Crystal, Symmetry, Method, Remark, Result
Tl2Ta2(HP5O16)(PO4)2, P21/m, r2SCAN, -, stiffness matrix element C44 15.3 GPa; stiffness matrix element C55 24.6 GPa; stiffness matrix element C66 12.2 GPa; stiffness matrix element C15 -5.1 GPa; stiffness matrix element C25 5.1 GPa; stiffness matrix element C35 -12.7 GPa
Mg6Cd2Ga intermetallic, #189, r2SCAN, -, Fermi-level DOS projected onto Cd 4d orbitals (per eV per Cd atom) 0.007; Fermi-level DOS projected onto Ga 4s orbitals (per eV per Ga atom) 0.067; Fermi-level DOS projected onto Ga 4p orbitals (per eV per Ga atom) 0.44
Nb4FeGe, P4/mcc, r2SCAN+SOC, -, orbital moment μL of Nb for spins parallel to the c axis -0.004 Bohr magnetons; orbital moment μL of Fe for spins parallel to the c axis 0.061 Bohr magnetons; μ_orb of Nb (spins ∥ b) 0.000 Bohr magnetons; μ_orb of Fe (spins ∥ b) 0.043 Bohr magnetons
magnesium cobalt boride (MgCo3B2), #191, r2SCAN, -, shortest Co–B bond length 1.99 Å; shortest Mg–Mg bond length 2.70 Å
RbMgPO4, Pna21, r2SCAN, -, mean Rb Bader volume 27.1 Å³; mean Mg Bader volume 5.1 Å³; mean P Bader volume 2.8 Å³; mean O Bader volume 18.5 Å³
La4BiAs2P, #10, r2SCAN+rVV10, -, band center ε_3p − EF of occupied P states -1.67 eV
Tl4OsO5, I4, r2SCAN+rVV10, -, cell volume per atom 18.8 Å3/atom
DyCo12B6, R-3m, r2SCAN, -, shortest Co–B bond length 2.01 Å; shortest Dy–B bond length 3.00 Å
yttrium iridium germanide (YIr4Ge6), #121, r2SCAN, "metallic, and in good metals electrons carry most of the heat", K/G 2.32; P-wave velocity VP 4.91 km/s; shear-wave speed cs 2.57 km/s; vm 2.87 km/s; Debye temperature θD 328 K; glass limit of κ_lat 0.82 W m⁻¹ K⁻¹
SrCaGa4, Immm, r2SCAN, -, "ħω_p (intraband, unscreened) 3.99 eV; minimum unscreened plasma energy over polarizations 3.19 eV; lowest plasmon excitation energy 12.20 eV; plasmonic quality factor −ε1/ε2 at 633 nm 0.02; solar absorptivity of the opaque material 52 %; visible light transmission (VLT) through a 10 nm film 37 %"
Cs2TeI4Cl2, I4/mmm, r2SCAN+rVV10, -, shortest Te–Cl bond length 2.56 Å; shortest Te–I bond length 2.95 Å; shortest Cs–I bond length 3.97 Å
RbCrTeO6, P312, r2SCAN, -, magnitude of the Cr spin magnetic moment with spin-orbit coupling 0.94 Bohr magnetons